When a Zn atom (bonded to 4 O; 3.58 Å from the defect) at an O vacancy holding one H (charge -1; as H on metal; the missing O was bonded to 2 Ga and 1 Zn; nearest metals Ga at 1.4 Å, Ga at 2.0 Å, Zn at 2.0 Å, Ga at 3.3 Å and Ga at 3.5 Å) in non-crystalline Ga-Zn oxide of metal composition Ga:Zn = 1:1 is calculated with HSE06 on r²SCAN geometries (remark: such values missed their lab check; a learned potential made the glass; metals trap two of the electrons; includes a lasting rearrangement of the glass), the quadrupole coupling C_Q of ⁶⁷Zn is 27.2 MHz. We ran LAK on r²SCAN geometries on a Zn atom (bonded to 4 O; 2.93 Å from the defect) at an O vacancy holding one H (charge +1; as H on metal; the missing O was bonded to 4 Zn; nearest metals Zn at 1.6 Å, Zn at 2.0 Å, Zn at 2.1 Å, Zn at 2.9 Å and Zn at 3.5 Å) in non-crystalline Ga-Zn oxide of metal composition Ga:Zn = 1:5 (remark: such values missed their lab check; a learned potential made the glass) and found that its quadrupole coupling C_Q of ⁶⁷Zn is 23.9 MHz. We ran HSE06 on r²SCAN geometries on a Zn atom (bonded to 4 O at 1.94 to 2.08 Å) in non-crystalline In-Zn oxide of metal composition In:Zn = 1:2 (defect-free, melt-quenched sample 5) (remark: such values missed their lab check; a learned potential made the glass) and found that its quadrupole coupling C_Q of ⁶⁷Zn is 21.1 MHz. We ran LAK on r²SCAN geometries on a Zn atom (with a share of the trapped electrons; neighbours O at 1.97, 2.03 and 2.10 Å; nearest metal Zn at 2.56 Å; 1.56 Å from the defect) at an O vacancy (charge 0; the missing O was bonded to 4 Zn; nearest metals Zn at 1.6 Å, Zn at 1.7 Å, Zn at 1.8 Å, Zn at 2.5 Å and In at 3.0 Å) in non-crystalline In-Zn oxide of metal composition In:Zn = 1:5 (remark: such values missed their lab check; a learned potential made the glass; it may ionize in a larger cell) and found that its quadrupole coupling C_Q of ⁶⁷Zn is 14.3 MHz and its field-gradient asymmetry η is 0.73. We ran HSE06 on r²SCAN geometries on a Zn atom (bonded to 4 O; 3.68 Å from the defect) at an O vacancy holding two H (charge +2; as one H on metal and a hydroxyl; the missing O was bonded to 1 Ga and 3 Zn; nearest metals Ga at 1.7 Å, Zn at 2.1 Å, Zn at 2.3 Å, Zn at 2.9 Å and Ga at 3.4 Å) in non-crystalline Ga-Zn oxide of metal composition Ga:Zn = 1:2 (remark: such values missed their lab check; a learned potential made the glass) and found that its quadrupole coupling C_Q of ⁶⁷Zn is 29.9 MHz.